First-principles data

Formula	Symmetry	Theory	Remark	Pugh ratio (K/G)	Longitudinal speed of sound [km/s]	S-wave velocity VS [km/s]	Debye-averaged speed of sound [km/s]	Debye temperature θD [K]	Minimal lattice thermal conductivity (k_min) [W/(m K)]
rhombohedral BaCa2Mg2Sn2	R-3m, #166	r2SCAN	metallic, and in good metals electrons carry most of the heat	1.34	4.14	2.53	2.80	265	0.52
orthorhombic Y3Mn2Ga9	Immm, #71	r2SCAN	metallic, and in good metals electrons carry most of the heat	1.40	5.00	3.02	3.34	379	0.89